First-principles data

crystal	symmetry	case	theory	remark	result
interstitial O in amorphous Ga2O3	-	at a site where it rests at charge 0 as a peroxide ion, with O bonded to Ga at 1.86 Å, Ga at 2.16 Å, and O bonded to Ga at 1.90 Å, Ga at 2.16 Å	DD-PBE0	a learned potential made the glass; not checked against measurements, and a related check on crystals missed; a single hole may be bound too weakly; one site in one model	transition level below conduction band (0/-1) 1.10 eV; transition level below conduction band (-1/-2) 2.50 eV; transition level above valence band (0/-1) 3.87 eV; transition level above valence band (-1/-2) 2.47 eV
clean Ru(0001)	-	reaction Ru(EtCp)2 → C14H17Ru* + H* (by C-H scission; Ru(EtCp)2 = bis(ethylcyclopentadienyl)ruthenium) at a full inhibitor layer of (dimethylamino)trimethylsilane (bound by SiMe3(NMe2) → SiC5H14N* + ½ H2; 1.9 per nm²), A = 1.57 nm², P = 10 Pa	transition-state theory on rev-vdW-DF2//r2SCAN+rVV10	not checked against measurements; assumes that the H is carried off; from a constrained structure, not a true saddle; the inhibitors move aside, over an unknown barrier; the top may be a constrained point on the way into the layer; with estimated vibrations	log10 of the net rate per site in s⁻¹, ignoring competing reactions (150 °C) -2.7; log10 of the net rate per site in s⁻¹, ignoring competing reactions (250 °C) -2.6; log10 of the net rate per site in s⁻¹, ignoring competing reactions (350 °C) -2.5
PH3 adsorbed on the bare (0001) facet of Ti	-	coverage 0.84 per nm², reacted: split into P (on Ti) and 3 × H (on Ti), 3 P-H bonds opened	r2SCAN+rVV10	this method missed its lab check; the slab's magnetism is unchecked; the slab's magnetism is probably much exaggerated	reactive adsorption energy from the gas (negative if exothermic) -5.85 eV
gas-phase dissociative electron attachment e⁻ + n-C3F7I → CF3CF2CFI + F⁻	-	parent molecule: heptafluoro-1-iodopropane	PBE0-D3(BJ)//ωB97X-D3(BJ)	not checked against measurements	thermochemical threshold energy at 0 K 1.42 eV
dissociation of an isolated BH2 molecule into BH and H⁻ upon capture of a free electron	-	-	PBE0-D3(BJ)//ωB97X-D3(BJ)	not checked against measurements	thermochemical threshold energy at 0 K 3.14 eV
initially bare monoclinic ZrO2(-111), after replacing 3.0 O per nm² by 2 F each	-	reaction O(surface) + 2 HF(g) → 2 F(surface) + H2O(g), 1.33 nm² cell	RPBE//r2SCAN+rVV10	not checked against measurements	mean reaction energy (from zero up to this coverage) -1.65 eV; mean reaction energy (from 1.5 per nm² up to this coverage) -1.48 eV
P42/nmc tetragonal ZrO2, Y on 6.25% of cation sites, compensating O vacancies on 1.56% of O sites	-	film constrained in plane to the (001) net of the polar phase, biaxially strained by -2%, own lowest-energy orientation, alloy modeled by one Zr30Y2O63 SQS	r2SCAN+rVV10	not checked against measurements	calculated band gap (counting any defect levels) 4.5 eV
gas-phase reaction [CdF2]2 → 2 CdF2	-	-	ωB97M(2)//PBE0-D3(BJ)	not checked against measurements	dissociation enthalpy at 298 K 138.1 kJ/mol
Cl_Si substitutional defect at the (112) symmetric [1-10]-tilt grain boundary in C11b MoSi2	-	Γ = 1/0.82 atoms/nm²	DFT (r2SCAN)	not checked against measurements	segregation energy from a substitutional site in bulk MoSi2 (negative if bound) (most stable site) -1.31 eV
C11b-WSi2 (311) twin	-	-	r2SCAN + Landauer transport	this method missed its lab check on pure metals' clean boundaries; sensitive to the cell, as the crystal has few channels; may not be converged	specific resistance 14.7 fΩ m²; mean electron reflection probability 66.4 %; Landauer conductance per area 0.04530 ×10¹⁵ S/m²
InGaZnO4 (IGZO)	P2/m	vacancy–aluminum complex (V_Zn–Al_Ga), Ga and Zn ordered in rows, charge -1, spin 1/2, about C1 symmetry, nucleus: O with 1 Ga at 1.90 Å and 1 Zn at 1.99 Å, with the most spin	PBEsol on HSE06 geometries	this charge is never the stable one	isotropic ¹⁷O hyperfine coupling a -20.2 MHz; axial ¹⁷O hyperfine coupling b (A∥ = a + 2b) -80.5 MHz; quadrupole coupling eQVzz/h of ¹⁷O -6.84 MHz; net spin on the atom (in its Voronoi cell) 0.549 electrons
amorphous oxide of Ga and Zn in the atomic ratio 1:1	-	O atom (bonded to 1 Ga and 2 Zn; 2.97 Å from the defect) at interstitial H (charge -1; as a hydroxyl; nearest metals Zn at 2.3 Å, Ga at 2.3 Å, Ga at 2.5 Å, Ga at 3.2 Å and Zn at 3.3 Å)	HSE06 on r2SCAN geometries	such values missed their lab check; a learned potential made the glass; it may ionize in a larger cell; metals trap two of the electrons, and in HSE06 such forms are almost never as stable as charge +1; includes a lasting rearrangement of the glass; the sign means little, as η is near 1	quadrupole coupling C_Q of ¹⁷O -4.08 MHz
gas-phase ion-pair formation e⁻ + SiBr(OMe) → SiBr⁺ + OCH3⁻ + e⁻	-	-	CCSD(T)//ωB97X-D3(BJ)	not checked against measurements	thermochemical threshold energy at 0 K 10.51 eV
unpassivated monoclinic HfO2(-111) surface	-	reaction MoF6 → MoF5* + F* (dissociative adsorption), periodic surface cell, 1.31 nm²	RPBE//r2SCAN+rVV10	r2SCAN+rVV10 missed its lab check on barriers; a further reaction gives a lower product; a higher saddle may lie on the way; a lower path may exist; the saddle covers only a later part of the step	reverse barrier -0.09 eV
interstitially incorporated Ta in amorphous TaB2	-	initial guess: largest voids, structure relaxed, mean across sites	DFT (r2SCAN)	a learned potential made the glass	Bader charge of Ta (at the easiest hop's saddle) 1.14 e; Bader volume of Ta (at the easiest hop's saddle) 13.3 Å³; magnetic moment of Ta (at the easiest hop's saddle) 0.0 μB; distance from Ta to its nearest atom (at the easiest hop's saddle) 2.17 Å
gaseous TaBr2	-	-	ωB97M-V//PBE0-D3(BJ)	a ground state's spin is unsure	ground-state spin multiplicity 4
α-AlF3(01-12) + 1 AlF3	-	reaction Al(SCH3)2* + F* + CH3SH(g) → Al(SCH3)3* + HF(g) at the added Al atom (originally bonded to 5 F), 1.92 nm^2 surface supercell	HSE06-D3(BJ)//r2SCAN+rVV10	not checked against measurements	reaction energy of the ligand's uptake 0.71 eV
solid W(C9H14Si)(CO)3 (C9H14Si has SMILES C[Si](C)(C)c1ccccc1)	-	molecular solid, space group: P-1, formula units per primitive cell: 2, packing: hypothetical, from the Mo analog	PBE0-D4//rev-vdW-DF2	the same calculation in rev-vdW-DF2 missed its lab check on differences between like compounds	static sublimation energy (no vibrations) 115.2 kJ/mol; sublimation enthalpy at 298 K (estimated as the static energy minus 2RT) 110.2 kJ/mol; D4 dispersion part of the static sublimation energy 106.0 kJ/mol
bare (0001) β-Si3N4	-	surface Si atom (bonded to 3 N, and to C of the adsorbate; 0.2 Å below the adsorbate-free surface's top heavy atom; Si-N 1.72 to 1.81 Å, Si-adsorbate C 1.86 Å) beside reacted SiMe3(NMe2) (split into C4H11NSi (on N and Si), H (on N) and CH3 (on Si)), coverage = 0.67/nm2	r2SCAN ΔSCF on r2SCAN+rVV10 geometries	its lab check passed, but had no case like this; the surface is metastable, as it has a lower form; other products may be lower	core-level Si 2p3/2 binding energy (from the vacuum level of the adsorbate-free surface, calibrated to one measured line) 107.10 eV; core-level Si 2p3/2 binding-energy shift (relative to the substrate's own line) 0.29 eV; initial-state part of the Si 2p3/2 shift (relative to the substrate's own line) 0.27 eV; final-state (screening) part of the Si 2p3/2 shift (relative to the substrate's own line) 0.02 eV
amorphous indium gallium zinc oxide with an atomic ratio of In:Ga:Zn = 1:4:1	-	O atom (bonded to 2 Ga and 1 Zn; 3.31 Å from the defect) at an O vacancy holding two H (charge +2; as one H on metal and a hydroxyl; the missing O was bonded to 3 Ga; nearest metals Ga at 1.8 Å, Ga at 2.4 Å, Ga at 2.8 Å, Ga at 2.9 Å and Ga at 3.1 Å)	LAK on r2SCAN geometries	such values missed their lab check; a learned potential made the glass	quadrupole coupling C_Q of ¹⁷O 4.37 MHz
AlMe3 adsorbed on fluorinated anatase TiO2(101), with 5.2 terminal F and 5.2 bridging F per nm²	-	coverage 0.86 per nm², reacted: split into AlCH3 (on F) and C2H6 (unbound), 2 Al-C bonds opened and 1 C-C bond formed	RPBE-D3//r2SCAN+rVV10	not checked against measurements; electrons probably enter the slab's conduction band, so it's sensitive to the cell and method; counts from the monomer, though the vapour can be largely dimers; other products may be lower	reactive adsorption energy from the gas (negative if exothermic) -3.69 eV
gaseous GeMe3(SiCl3)	-	name: trimethyl(trichlorosilyl)germane	ωB97M-V//ωB97X-D3(BJ)	-	Si 3p share of the extra electron's orbital in the relaxed anion 36 %; Cl 3p share of the extra electron's orbital in the relaxed anion 33 %; Si 3s share of the extra electron's orbital in the relaxed anion 20 %; root-mean-square radius of the extra electron's orbital in the relaxed anion 2.1 Å
rutile iridium oxide	-	single-crystalline, (100) top surface, I ∥ [001], specularity parameter p = 0 at all surfaces	r2SCAN + a Boltzmann size-effect model	not checked against measurements; its bulk resistivity comes from a calculation that missed its lab check	thin-film resistivity at 295 K (5 nm thick) 30.9 μΩ cm; thin-film resistivity at 295 K (10 nm thick) 21.8 μΩ cm; thin-film resistivity at 295 K (20 nm thick) 16.9 μΩ cm
precomplex for the vapor-phase addition of MoOCl4 to cyclic OSiH2OSiH2 forming MoO(OSiH2OSiH2Cl)Cl3	-	singlet; second reactant: a molecular model of a siloxane ring of two Si; surface modeled: silica	ωB97X-D3(BJ)	-	Mo-Cl distance (bond that the reaction breaks) 2.31 Å; Mo-Cl Mayer bond order (bond that the reaction breaks) 1.03; Si-O distance (bond that the reaction breaks) 1.70 Å; Si-O Mayer bond order (bond that the reaction breaks) 0.86; Mo-O distance (bond that the reaction forms) 2.28 Å; Mo-O Mayer bond order (bond that the reaction forms) 0.21